DFT results

crystal; symmetry; case; functional; net spin on all the Hf atoms [electrons]; net spin on all the O atoms [electrons]; net spin on all the W atoms [electrons]
monoclinic HfO₂; #14; W at an interstitial site (Wᵢ), charge state +3, total spin 1/2, approximate point group C1; hybrid DFT (HSE06); 0.10; 0.27; 0.62